hexagonal YCuAl [P-62m] by DFT-r2SCAN -> B0 88 GPa
Zr3AgN [Cmcm] by DFT-r2SCAN -> ΔHf -0.89 eV/atom